{"formula": "wurtzite CuI", "sg": "P63mc", "case": "Te substituting for I, 1 in 18", "xc": "DFT-PBE", "ΔE_sub [eV]": 0.55}
{"formula": "InAlPSb (11-20) surface", "sg": "R3m", "case": "film thickness 6.4 Å", "xc": "PBEsol+D3(BJ)", "remark": "doubtful: it includes the strain energy of another functional's geometry", "surface energy per unit area [J m-2]": 0.93}
{"formula": "InBTeF4", "sg": "F-43m", "xc": "DFT-PBE", "unit-cell edge length a [Å]": 7.725, "mass per unit volume [g/cm³]": 4.743, "average nearest-neighbor distance [Å]": 1.928, "min. internuclear distance [Å]": 1.414}
{"formula": "PtAuSn2", "sg": "P-3m1", "case": "(11-20) surface, 4.3 Å film", "xc": "PET-OMAD-S (machine-learned potential)", "surface energy per unit area [J m-2]": 0.79}
{"formula": "CoNiSi4 (11-20) surface", "sg": "R-3m", "case": "film thickness 7.5 Å", "xc": "DFT-PBEsol", "electron work function [eV]": 5.03}
{"formula": "W2GeSi3 (010) surface", "sg": "Amm2", "case": "film thickness 9.2 Å", "xc": "PBE+rVV10L", "remark": "doubtful", "N(E) within ~0.2 eV of EF [states/eV per atom]": 0.512}
{"formula": "PtNiGeSi (010) surface", "sg": "Pmc21", "case": "film thickness 5.9 Å", "xc": "DFT (LDA)", "electron work function [eV]": 4.82}
{"formula": "C49 ZrSi2 (001) surface", "case": "film thickness 9.1 Å", "xc": "DFT-PBEsol", "remark": "doubtful", "N(E) within ~0.2 eV of EF [states/eV per atom]": 0.325}